Calculated properties

Co3Al4 (space group R-3m), (0001) surface, 12.8 Å film / HSE03 (remark: doubtful: it includes the strain energy of another functional's geometry) / surface energy: 1.81 J/m²